First-principles data

Ca1 Cl6 Na1 Sb1 (space group P312) by HLE17 (remark: doubtful) => hole conductivity effective mass (directional harmonic mean) 2.259 m_0
B6 Ca1 O12 Pb2 (space group R-3), biaxially strained by -2.25% in the (0001) plane by rev-vdW-DF2 => hole conductivity effective mass (directional harmonic mean) 1.618 m_0, strain energy 7.739 meV/atom, half-trace of the in-plane stress tensor (compression negative) -4.532 GPa
Al4 Gd1 O12 Y3 (space group Pm), in the unit cell of GdY$_{3}$Sc$_{4}$O$_{12}$ by GGA-PBEsol => hole conductivity effective mass (directional harmonic mean) 1.097 m_0, largest atomic spin magnetic moment 6.890 μB
C$_{4}$H$_{4}$O$_{2}$ (space group P-1), P = 1 GPa by GLLB-SC (remark: doubtful) => hole conductivity effective mass (directional harmonic mean) 3.111 m_0
Cd1 Pb4 Se5 (space group I4/mmm), biaxially strained by +1% in the (110) plane by GGA-PBEsol (remark: doubtful: the gap is so narrow that the bands may be inverted) => hole conductivity effective mass (directional harmonic mean) 0.203 m_0
Sc3AsS3 (space group Cm) by GGA-PBEsol (remark: doubtful) => hole conductivity effective mass (directional harmonic mean) 1.711 m_0
Au2 Br4 K1 Rb5 (space group C2/m) by HSE (remark: doubtful) => hole conductivity effective mass (directional harmonic mean) 2.273 m_0
LiNbO3-type MgTiO$_{3}$ (space group R3c) by r2SCAN+rVV10 => hole conductivity effective mass (directional harmonic mean) 1.948 m_0
Na2 Se4 Si1 Zn1 (space group I-4), P = 4 GPa by r²SCAN => hole conductivity effective mass (directional harmonic mean) 0.515 m_0
Sr2LuSbO6 (space group C2/m) by TASK (remark: doubtful) => hole conductivity effective mass (directional harmonic mean) 1.421 m_0
Hg2 Pb1 Te4 Zn1 (space group R3m) by mBEEF (remark: doubtful: the gap is so narrow that the bands may be inverted) => hole conductivity effective mass (directional harmonic mean) 0.182 m_0
Be1 Pb3 S2 Se2 (space group R3m) by r²SCAN => hole conductivity effective mass (directional harmonic mean) 0.674 m_0
C$_{4}$H$_{4}$I$_{2}$ZnN$_{2}$ (space group Imma), P = 1.5 GPa by rVV10 => hole conductivity effective mass (directional harmonic mean) 0.547 m_0
Ba2Sr2SnGeS8 (space group Pm) by GGA-PBEsol => hole conductivity effective mass (directional harmonic mean) 0.534 m_0
Al2 Cu3 Sc1 Se6 (space group C2) by r2SCAN+D3(BJ)-ATM => hole conductivity effective mass (directional harmonic mean) 0.642 m_0
Br6 Os1 Tl1 (space group R-3m) by GGA-PBEsol => hole conductivity effective mass (directional harmonic mean) 1.187 m_0, largest atomic spin magnetic moment 1.605 μB
Ag1 In2 Na1 Te4 (space group I-42m) by GGA-PBEsol (remark: doubtful: the gap is so narrow that the bands may be inverted) => hole conductivity effective mass (directional harmonic mean) 0.142 m_0
N3 W1 Y1 (space group C2/m) by r²SCAN (remark: doubtful) => hole conductivity effective mass (directional harmonic mean) 1.331 m_0
C$_{9}$H$_{5}$F$_{3}$MoO$_{3}$ (space group P1), P = 8 GPa by optB86b-vdW (remark: doubtful) => hole conductivity effective mass (directional harmonic mean) 4.631 m_0
Br1 Cl3 Cs2 Yb1 (space group Cmme) by mTASK (remark: doubtful) => hole conductivity effective mass (directional harmonic mean) 1.570 m_0
K2PtI6 (space group P4/mnc) by GLLB-SC => hole conductivity effective mass (directional harmonic mean) 0.599 m_0
Na1 Nb1 O3 (space group P4mm), +5.4% shear deformation between [001] and [110] by TASK (remark: doubtful) => hole conductivity effective mass (directional harmonic mean) 1.489 m_0
Mg1 O6 Sr1 Ta1 Y1 (space group F-43m), in the unit cell of BaMgYTaO$_{6}$ by GGA-PBEsol => hole conductivity effective mass (directional harmonic mean) 1.145 m_0
Cd3 Cl3 Sb1 (space group Pm) by r2SCAN+D4 => hole conductivity effective mass (directional harmonic mean) 0.273 m_0
YAuOS (space group Cmme), -1% biaxial strain in the (001) plane by GGA-PBEsol (remark: doubtful: the gap is so narrow that the bands may be inverted) => hole conductivity effective mass (directional harmonic mean) 0.261 m_0
Hf2MoWO10 (space group Pm) by GGA-PBEsol (remark: doubtful) => hole conductivity effective mass (directional harmonic mean) 2.554 m_0
C$_{16}$H$_{6}$S$_{6}$ (space group C2/c) by r2SCAN+D3(BJ) => hole conductivity effective mass (directional harmonic mean) 1.291 m_0
F4 O5 Pb3 Ti2 (space group I4/mmm), P = 8 GPa by r²SCAN (remark: doubtful: two programs disagree under PBEsol) => hole conductivity effective mass (directional harmonic mean) 1.451 m_0
Al1 As1 In2 P2 (space group Cm), in the unit cell of In$_{2}$GaP$_{2}$As by GGA-PBEsol => hole conductivity effective mass (directional harmonic mean) 0.168 m_0
Pt1 S3 Se1 Zr1 (space group Cm) by r2SCAN+D3(BJ) => hole conductivity effective mass (directional harmonic mean) 0.932 m_0
Hg1 Mg5 S4 Se2 (space group P3m1), biaxially strained by -4.5% in the (11-20) plane by WC => hole conductivity effective mass (directional harmonic mean) 0.551 m_0, strain energy 14.76 meV/atom, half-trace of the in-plane stress tensor (compression negative) -1.763 GPa
Cl4 Cu4 I2 Rb1 Tl1 (space group Pm) by GGA-PBEsol (remark: doubtful: two programs disagree under PBEsol) => hole conductivity effective mass (directional harmonic mean) 7.146 m_0